compound; case; functional; remark; result
third transition state in the aqueous cleavage of the Si-N bond of SiF3-NHSiH3 (a cluster model of silicon nitride) by OH⁻ with N(CH3)4⁺; "3 further explicit waters, etchant at 1 mol/L, its parts already together, associative path; at this point: H transfer"; B3LYP-D4/C-PCM; -; "silicon–nitrogen separation along the bond to the leaving group 2.021 Å; imaginary frequency magnitude 536 1/cm"
CH3CH(ads) → CH2CH(ads) + H(ads) on Si-terminated NbSi2(10-12); -; harmonic transition-state theory on optB88-vdW//rev-vdW-DF2; the same calculation in rev-vdW-DF2 missed its lab check on barriers; "base-10 logarithm of the forward reaction rate constant in s⁻¹ at 200 °C 6.9; base-10 logarithm of the forward reaction rate constant in s⁻¹ at 300 °C 7.9; base-10 logarithm of the forward reaction rate constant in s⁻¹ at 400 °C 8.6; log10 of the site-normalized backward rate constant in s⁻¹ at unit coverages, 300 °C 7.4"
Ta diffusion in bulk fcc Cu; -; DFT-r2SCAN; this method missed its lab check; "E(substitutional Ta) − E(most stable Ta state there) 0.00 eV; energy of substitutional Ta paired with an Cu-site vacancy, relative to the lowest-energy Ta state there 1.12 eV"
Ge-Ge oxidation in GeH(GeH3)(SiH3)-GeH3 (SiGe model cluster) by H2O2(aq); 3 further explicit waters, etchant at 1 mol/L, one-step oxidation; ωB97M-V/SMD//B3LYP-D4; this method missed its lab check; "Gibbs energy change ΔG for forming the prereaction complex from the separated reactants at 25 °C 27.0 kJ mol⁻¹; Gibbs free energy change from the separated reactants to the product complex at 25 °C -318.2 kJ mol⁻¹"
β-Si3N4; (O(i) + Al(Si)) complex, charge +1, spin 1, about C1 symmetry, nucleus: N with 2 Si at 1.73 to 1.75 Å and 1 Al at 1.83 Å, 3.0 Å from the atom with the most spin; r²SCAN on HSE06 geometries; -; N↑ − N↓ in the atom's Voronoi cell 0.409 electrons
loss of one H atom from adsorbed CHCHCCHCHC to the Ru(10-11) surface, leaving CCHCHCCHC* and H*; -; rev-vdW-DF2; not checked against measurements; reaction energy relative to isolated adsorbed species, without coadsorbate interactions -0.52 eV
rs-AlN with 25 cation% Yb; stress-free, one quasi-random Al36Yb12N48 cell; HSE06 on r²SCAN+rVV10 geometries; the same calculation in r2SCAN+rVV10 missed its lab check; energy referenced to the wurtzite polymorph 320.9 meV per formula unit
gas-phase dissociative ionization e⁻ + Hf(MeCp)2 → Hf(MeCp) + MeCp⁺ + 2 e⁻; -; r²SCAN-D4//ωB97X-D3(BJ); "not checked against measurements; a ground state's spin is unsure"; thermodynamic threshold (T = 0 K) 12.38 eV